Calculated properties

DFT-LDA gives Bi substituting for Ge in CdGeO3 perovskite (Pnma) (1 in 8) (remark: doubtful: it includes the strain energy of another functional's geometry) a substitution energy of 3.37 eV.

DFT (PBEsol) gives a P dopant on a Se site (P<sub>Se</sub>) (site 2 of 2) in ordered ZnS<sub>0.375</sub>Se<sub>0.25</sub>Te<sub>0.375</sub> (Pm) (sublattice concentration 1/4) a substitution energy of 1.45 eV.

PBEsol+SOC gives the (010) surface of Fe3B (Pnma) (6.5 Å film) a theoretical band gap of 0.00 eV.

vdW-DF-cx predicts that Fe<sub>3</sub>Ge<sub>2</sub> (R-3m) has an electronic DOS in a window of about ±0.2 eV centered on the Fermi energy of 0.663 states/eV per atom, a spin polarization near the Fermi level of -53.89 % and a maximum site-projected spin moment of 1.704 μ_B.